| Compound | System | Method | Remark | Result |
|---|---|---|---|---|
| m-hafnia | complex of interstitial nitrogen and interstitial nitrogen | hybrid DFT (HSE06) | N_i–N_i(+6) may not be converged | net spin moment (charge +6) 0 μB |
| gallium nitride | complex of a boron dopant on a gallium site and a vacant gallium site | hybrid DFT (HSE06) | B_Ga–v_Ga can rearrange into a lower defect; another spin is within 0.1 eV | net spin moment (charge +1) 0 μB; net spin moment (charge 0) 3 μB |